| crystal | symmetry | case | theory | remark | result |
|---|---|---|---|---|---|
| TiNb2CN2 | No. 164 | - | PBEsol | without LO-TO splitting | highest phonon wavenumber at q = 0 (without LO–TO splitting) 657 1/cm |
| Ge2STe3 | No. 8 | (001) biaxial strain, ε = +0.8% | HSE06+D3(BJ) | doubtful: a label or description may not fit the structure that was computed | calculated band-gap energy 0.38 eV |
| YFeSi | No. 129 | - | SevenNet-l3i5 (machine-learned potential) | - | cell volume per atom 17.6 Å3/atom |
| Hf2Zr2S5Te3 | Pm | - | optPBE-vdW | - | calculated band-gap energy 0.00 eV |
| ZrGe2 | No. 63 | - | HSE06 | - | average DOS within approximately ±0.2 eV of the Fermi level 0.225 states/eV per atom |
| LuTaN2 | P63/mmc | - | PBEsol | without LO-TO splitting | highest phonon wavenumber at q = 0 (without LO–TO splitting) 668 1/cm |
| stannite Cu2HgGeTe4 | No. 121 | cell parameters taken from Cu2HgSiTe4 | r²SCAN0 | - | calculated band-gap energy 1.16 eV |
| Na3AgBr3I | No. 8 | - | PBEsol | - | static relative permittivity 4.6 |
| WRuPtPd | No. 47 | - | LDA | - | average DOS within approximately ±0.2 eV of the Fermi level 0.905 states/eV per atom; average electron speed at the Fermi level 3.141 10⁵ m/s |
| Rb2CsKAg4S4 | No. 12 | - | HSE06 | - | cell volume per atom 27.8 Å3/atom |
| Cu3Te2 | P4mm | - | SevenNet-0 (machine-learned potential) | - | formation energy per atom -0.02 eV atom⁻¹ |
| Al2BSb3 | No. 119 | - | PBEsol | without LO-TO splitting | highest phonon wavenumber at q = 0 (without LO–TO splitting) 498 1/cm |